Calculations on monoclinic Rb3TaSeTe3 [Cm, no. 8] (53% unlike-species pairs, Cm ordering) with HSE06 (remark: doubtful: a label or description may not fit the structure that was computed) yield an energy relative to the R3m order of -1.684 meV/atom. With SCAN, we obtain for orthorhombic Mg3HgTeSe3 [Imm2, no. 44] (remark: doubtful: it includes the strain energy of another functional's geometry) an energy relative to the R3m order of 3.673 meV/atom.